- Y$_2$ScGaN$_4$ in R$\bar{3}$m: r2SCAN meta-GGA hole mass (harmonic mean over directions) 0.580 m_e, shear modulus (Hill average) 83.59 GPa, Young's modulus (Hill average) 218.3 GPa, elastic constant C11 333.6 GPa, elastic constant C12 135.7 GPa
- α-Ca: DFT-LDA density of states within about 0.2 eV of the Fermi level 1.160 states/eV per atom, Drude plasma energy (mean over directions) 4.063 eV, resistivity times mean free path, ρλ (mean over directions) 11.60 10⁻¹⁶ Ω m²
- Hf$_3$SnSe$_4$Te$_4$, 2D form: GGA-PBE (remark: doubtful) density of states within about 0.2 eV of the Fermi level 0.223 states/eV per atom
- YSc$_6$InN$_8$ in C2/m, 12 GPa: GGA-PBE volume 11.4 Å³/atom
- AlPO4 in I-4, +2% biaxial strain in the (001) plane, other dimensions held: r2SCAN meta-GGA static dielectric constant 3.6; vs measured: unstrained AlPO4 (phase not stated): static permittivity = 3 (microwave dielectric ceramic)
- Pb$_2$SiC in P$\bar{6}$m2: WC (remark: doubtful: it includes the strain energy of another functional's geometry) formation energy 2.12 eV/atom
- rocksalt LaS: GGA-PBEsol (remark: without LO-TO splitting) highest zone-center phonon frequency 268 cm-1
- Rb$_3$Mn$_2$CoF$_9$ in P6$_3$/mmc: PBE+U largest spin moment on one atom 4.650 μB